Simulation summary

Formula	Symmetry	System	Method	Remark	Result
low-density amorphous InGaZnO4 (4.75 g/cm³)	-	In atom (bonded to 6 O; to 5 O without the defect; 2.85 Å from the defect) at interstitial H (charge +1; as a hydroxyl; nearest metals In at 2.8 Å, In at 2.8 Å, Ga at 2.8 Å, In at 2.9 Å and Ga at 2.9 Å)	r²SCAN	not checked against measurements; a learned potential made the glass; without the cell's charged background, about 0.2 eV higher per unit of positive charge; with the core hole its sign may differ	initial-state In 1s core-level shift (CLS) from the mean In binding energy in the defect-free film 0.56 eV; initial-state In 1s core-level binding energy shift relative to the same atom in the defect-free structure 0.41 eV
α-quartz SiO2	P3221	C on Si's site next to Zr on Si's site, charge 0, C1 symmetry, local vibrational mode: the highest of 5, in a phonon gap	r²SCAN	the structure may be metastable in r2SCAN	fraction of the mode's kinetic energy localized on the defect's C atom 0.38; modal KE fraction (nearby O, higher value of 2) 0.11; fraction of the mode's kinetic energy on one O atom 1.39 Å from the defect C atom 0.09; normalised kinetic energy distribution (KED) weight of the O atom contributing less to the mode out of 2 nearby 0.04; fraction of the mode's kinetic energy on one O atom 1.36 Å from the defect C atom 0.02; angle of the mode eigenvector to the crystallographic c axis at the defect's carbon atom 13 deg